{"compound": "Y2MgSiSe6", "space_group": "R-3", "method": "DFT (PBEsol)", "mean electron mass [electron masses]": 0.25}
{"compound": "AlGaN2", "space_group": "C2/m", "method": "DFT (PBEsol)", "remark": "doubtful", "mean electron mass [electron masses]": 0.14}
{"compound": "Zn2Si2P3Bi", "space_group": "C2", "method": "r2SCAN meta-GGA", "remark": "doubtful", "mean electron mass [electron masses]": 0.31}
{"compound": "Al4Ga3InAs8", "space_group": "C2", "system": "at 3 GPa", "method": "DFT (PBEsol)", "mean electron mass [electron masses]": 0.16}